corundum-type Tm<sub>2</sub>S<sub>3</sub>
functional: r2SCAN
modulus of rigidity: 33 GPa
Young's modulus: 87 GPa

NiPd2Zn [P4/mmm]
functional: r2SCAN
modulus of rigidity: 54 GPa
Young's modulus: 148 GPa

FeCoB [Fmmm]
functional: PBEsol
modulus of rigidity: 138 GPa
Young's modulus: 357 GPa

MoMnRuIr<sub>5</sub> [Amm2]
functional: r2SCAN
modulus of rigidity: 169 GPa
Young's modulus: 430 GPa